| compound | symmetry | case | functional | remark | result |
|---|---|---|---|---|---|
| amorphous-phase HfAl2O5 | - | one Kr atom, most favorable site in one cell, center to nearest glass atom 0.84 Å before insertion, shortest contact after insertion 2.70 Å for Kr–O, no thermal motion | r²SCAN+rVV10 | a learned potential made the glass; bonds of the glass change | Bader atomic charge Q(Kr) 0.02 e; largest atomic displacement u_max (glass atoms only) 2.82 Å; glass strain energy 0.77 eV; deformation energy E_def remaining after guest removal 0.43 eV |
| ferroelectric orthorhombic HfO2 | - | Si(Hf)–Si(Hf) pair, charge -1, spin 1/2, about C1 symmetry, nucleus: Hf with 7 O at 2.05 to 2.68 Å, 3.24 Å from the atom with the most spin | HSE | this charge is never the stable one; the electron may be partly the host's own; the isotropic part lacks core polarization | principal component of A(¹⁷⁷Hf) with the smallest absolute value 11.4 MHz; ¹⁷⁷Hf principal hyperfine coupling constant (middle by magnitude) 11.6 MHz; largest-magnitude principal value of the ¹⁷⁷Hf hyperfine tensor 13.9 MHz |
| slab model of the monoclinic Hf0.5Zr0.5O2 (-111) surface (P21/c, free-standing, 6 cation layers) | - | Hf and Zr in alternate planes, bare, doped with 1 Y for Hf and 1 interstitial H per 44 Å² cell, dopants in the second cation layer | r²SCAN+rVV10 | not checked against measurements | average effective coordination number of Y 6.8; average bond length d_avg at the Y site 2.255 Å; average q_Bader(Y) 2.24 e; smallest Y-to-H distance r_min 2.68 Å; mean per-bond change in bond vector at large distances from the dopants 0.01 Å |
| bare α-Al2O3(0001) | - | surface O atom (bonded to 2 Al, and to Si of the adsorbate; 0.1 Å above the adsorbate-free surface's top heavy atom) beside reacted SiMe2Cl2 (split into C2H6ClSi (on O) and Cl (on Al)), coverage 0.73 per nm² | PBEsol ΔSCF on r²SCAN+rVV10 geometries | its lab check passed, but had no case like this; other products may be lower | E_B(O 1s) (adsorbate-free surface E_vac = 0, calibrated to one experimental line) 537.03 eV; O 1s CLS relative to the substrate component 1.57 eV |
| clean InP(111)A-2×2 | - | reaction As2(g) → As2* (adsorption of a growth species), 1.80 nm² cell | HSE06-D3(BJ)//r²SCAN+rVV10 | not checked against measurements | adsorption energy E(surface + adsorbate) − E(surface) − E(free adsorbate) -1.85 eV |
| luzonite AlAs4Ga3 | - | point defect C(Ga), atomically ordered alloy | r²SCAN with HSE06 band edges | such peaks were too low in GaN; this method missed its lab check on levels | emission peak energy for radiative hole capture in charge state 0 0.95 eV |
| Ge(100)-2×1 with the dangling bond of every dimer atom saturated by one Br | - | etch step (*Ge)2(*GeBr)GeBr + NH3(g) → (*Ge)2(*GeBr)Ge(NH2) + HBr(g) (NH3 replacing Br), in-plane cell area of 1.28 nm² | rev-vdW-DF2//r²SCAN+rVV10 | r2SCAN+rVV10 missed its lab check on barriers; a higher saddle may lie on the way; no saddle was found | reaction barrier measured from the adsorbed initial state 1.03 eV; effective barrier (largest energy rise from an earlier to a later state along the pathway, including desorption) 1.03 eV |
| anatase (O2Ti) | - | point defect Bi(Ti), total spin moment of 1 μB in the 0 charge state and 0 μB in the -1 charge state | r²SCAN + one-dimensional multiphonon theory with HSE06 coupling | one charge is never the lowest (negative U); the host also self-traps holes; from an extrapolated curve; other routes probably dominate; such values missed their lab check badly, and real capture can be far faster | direct multiphonon-emission cross section for valence-band hole capture at 300 K, q = -1 9.2e-20 cm² |
| H2O2 adsorbed on Mo(110) with a precoverage of 12.5 CO nm⁻² | - | A = 1.12 nm² | rev-vdW-DF2 | - | smallest bond length between O of the adsorbate and Mo of the surface 2.29 Å; d_max(O-H) within the adsorbate 1.01 Å; oxygen–oxygen bond length in the adsorbate 1.49 Å |
| interstitial F near the a-HfO2/a-InGaZn4O7 interface | - | amorphous InGaZn4O7 layer, 0.4 Å away from interface 2, bonded to 2 hafnium atom(s) when the charge is +1 and 1 when it is -1 | HSE | one site in one model; the glass itself may hold the carrier; includes a wider rearrangement of the stack; involves a charge at which the stack's own anions bond to each other; the defect moves or rebonds away from this site; its depth differs with its charge; this method missed its lab check | (+1/-1) charge transition level above the a-InGaZn4O7 VBM 1.71 eV; E_C − E_t (+1/-1, a-InGaZn4O7) 0.76 eV; (+1/-1) charge transition level above the a-HfO2 VBM 1.73 eV; E_C − E_t (+1/-1, a-HfO2) 3.82 eV |
| amorphous In-Zn-O with In:Zn = 1:2 | - | O atom (bonded to 2 In and 2 Zn; 3.19 Å from the defect) at interstitial H (charge -1; as a hydroxyl; nearest metals Zn at 2.4 Å, In at 2.5 Å, Zn at 2.6 Å, In at 2.7 Å and Zn at 2.7 Å) | HSE06 on r²SCAN geometries | such values missed their lab check; a learned potential made the glass; it may ionize in a larger cell; metals trap two of the electrons, and in HSE06 such forms are almost never as stable as charge +1 | NQCC C_Q for ¹⁷O 2.19 MHz |
| h-BN | P63/mmc, No. 194 | Si(B)–H(i) pair, at the measured lattice, charge +1, spin 1/2, about Cs symmetry, nucleus: B with 3 N at 1.42 to 1.47 Å, 2.65 Å from the atom with the most spin, mean of 2 alike | HSE | this charge is never the stable one | ¹¹B quadrupolar coupling constant C_Q 3.70 MHz; η_EFG 0.14; Voronoi spin population of the atom 0.007 electrons; p contribution to the site's PAW-sphere spin magnetisation 0.003 electrons |
| step in which adsorbed CH3NC(CH3)NCH2 and adsorbed O react to give adsorbed CH3NC(CH3)NCH and adsorbed OH on Cu(111) | - | - | optB88-vdW//rev-vdW-DF2 | the same calculation in rev-vdW-DF2 missed its lab check | activation energy E_a (reference: reactants adsorbed separately) 0.82 eV |
| Si3H8* → SiH3SiHSiH3* + H* on Si-terminated IrSi(011) (b < a < c) with 8.9 Cl nm⁻² preadsorbed | - | A = 1.57 nm² | RPBE//rev-vdW-DF2 | not checked against measurements; the layer rearranges into a higher form than its reference, and a lower one may exist | ΔE_rxn (species adsorbed separately) 0.81 eV |
| diamond(100)-(2×1), with one H on each dimer atom | - | etch step H(g) → H (on its neighbour C), with the surface's C-C parted (the first reaction of H• near the C-C back bond of (*C)2(*CH)CH), 1.01 nm² cell | r²SCAN+rVV10 | - | q_Bader(C, reacting atom) at the TS -0.08 e; q_Bader(H, reacting atom) at the TS 0.00 e |
| Q³ α-cristobalite SiO2(101) surface (4.9 SiOH nm⁻²) | - | band of the Zn-O stretch of O bonded to Hf and Zn (one mode per cell) at the reacting site after the step Zn-O-H* + Hf(NMe2)4 → Zn-O-Hf(NMe2)3* + HNMe2 (earlier: ZnMe2 binds at O-H and loses Me as CH4, then H2O replaces the grafted group's Me with OH, releasing CH4), simulation cell of 1.6 nm² | rev-vdW-DF2 | not checked against measurements; the product may have lower forms | infrared intensity per cell for polarization perpendicular to the surface 26 km/mol |